DFT results

Compound & Space group & Case & Theory & Remark & Magnetic moment [μB per atom] \\
\hline
Mn2SSe & R-3m & +2.4% biaxial strain in the (11-20) plane & DFT-PBEsol & not the ground state & 2.1 \\
VTi$_2$HfO$_8$ & Pm & +0.8% [100] uniaxial strain & DFT (LDA) & - & 0.1 \\
NbTiO$_4$ & I-4m2 & ε$_{biax}$ = +3.6% in the (001) plane, all other strains zero & RPBE & - & 0.1 \\
Co3Pt4Sn4 & P3m1 & - & DFT (LDA) & - & 0.0 \\